Relaxed structures from a DFT study of a free-standing 0.73 nm thick (001) film of ZrSi2 (Cmcm); 4 atomic layers

They can include metastable forms, forms that only their symmetry keeps from distorting, and reference structures, such as a clean host or a free molecule. Many lattices were held, and may come from another functional.

A film (8 Si and 4 Zr atoms), relaxed in PBEsol:
12
Lattice="3.689 0 0 1.8445 7.4313 0 0 0 20.5" pbc="T T F"
Si 1.844 0.507 7.41
Zr 1.844 5.909 7.596
Si 3.689 3.817 7.653
Zr 3.689 1.514 9.252
Si 1.844 3.721 9.282
Si 3.689 6.612 9.383
Si 1.844 0.82 11.117
Si 3.689 3.711 11.218
Zr 1.844 5.917 11.248
Si 1.844 3.615 12.847
Zr 3.689 1.522 12.904
Si 3.689 6.925 13.09

A film (8 Si and 4 Zr atoms), relaxed in r2SCAN:
12
Lattice="3.689 0 0 1.8445 7.4313 0 0 0 20.5" pbc="T T F"
Si 1.844 0.497 7.385
Si 3.689 3.801 7.634
Zr 1.844 5.901 7.569
Zr 3.689 1.519 9.243
Si 1.844 3.724 9.258
Si 3.689 6.64 9.369
Si 1.844 0.791 11.131
Si 3.689 3.707 11.242
Zr 1.844 5.912 11.257
Zr 3.689 1.531 12.931
Si 1.844 3.63 12.866
Si 3.689 6.934 13.115
